rVV10 gives Sn2GeSSe5 (space group P3m1, trigonal) a volume per atom of 25.2 Å³/atom.

r2SCAN meta-GGA gives NaLi2BiBr6 (space group R-3, rhombohedral) (+2.25% (0001) biaxial strain) a strain component in the direction normal to (0001) of -2.003 %.